Computed values

* NaBeSb [P63/mmc], Al_Be defect, -1.6% (0001) epitaxial strain, dopant fraction 1/8: PBEsol lattice constant a 4.074 Å, lattice constant c 9.368 Å, mean distance from the doped site to its 3 nearest neighbours 2.504 Å, change in volume per atom 1.554 %
* Bi2Sb4Se3Te6, Sn_Sb defect (site 1 of 2) in a sheet, with 25% tin: PBE+D3(BJ) work function 4.93 eV
* Nb4VSe8 [P63/mmc]: HSE06 largest spin moment on one atom 1.944 μB
* SnSi2Ge3 [P3m1], (11-20) slab, film thickness: 4.1 Å, termination: H: PBE distance between the film's outermost nuclei other than H 2.217 Å, shortest distance between two atoms other than H 2.407 Å
* WO3 [Pm-3m], neutral V_W defect, 32-atom host supercell: PBEsol calculated gap between filled and empty levels 0.000 eV
* AuCuSn8 [C222], (010) slab, 5.9 Å thin film: PBE calculated band gap 0.00 eV
* Ti2MoAl [Fm-3m], (110) slab, 8.9 Å thin film: LDA (remark: doubtful: it includes the strain energy of another functional's geometry) surface energy 2.40 J/m2
* ordered LiCl0.5Br0.5 [P4/mmm], Ca_Li defect (next to 2 Br and 4 Cl), substitution level 1/16: SevenNet-0 (machine-learned potential) substitution energy -1.37 eV
* alpha′-Ag3In [Pm-3m], neutral Ag vacancy, 32-atom cell: PBE (remark: doubtful) density of states within about 0.4 eV of the Fermi level 0.321 states/eV per atom
* TiSSe, neutral Se vacancy in a sheet, 36-atom cell: PBEsol net spin moment of the cell 1.116 μB, largest spin moment on one atom 0.119 μB
* ordered GeS0.5Te0.25Se0.25 [Pm]: rVV10 (remark: doubtful) electron effective mass 0.25 m_e
* rutile ZnF2, (110) slab, 10.0 Å thin film: PBEsol mean distance to the nearest neighbour 1.987 Å, distance between the film's outermost nuclei 9.214 Å, shortest distance between two atoms 1.936 Å
* TaMoN2 [P3], neutral V_Mo defect (site 2 of 3), 36-atom supercell, elemental reference states: r2SCAN formation energy -1.08 eV
* Hg3Zn3S4Se2 [P3m1], Cl_Se defect (next to 4 Hg), substitution level 1/6: PBEsol lattice constant a 4.003 Å, lattice constant c 20.29 Å, mean distance from the doped site to its 4 nearest neighbours 2.858 Å, change in volume per atom 0.856 %
* RbO [Immm], (010) slab, 11.9 Å thin film: PBE ionization potential 2.55 eV
* TiN, In_Ti defect, substitution level 1/16: PBEsol density of states within about 0.4 eV of the Fermi level 0.372 states/eV per atom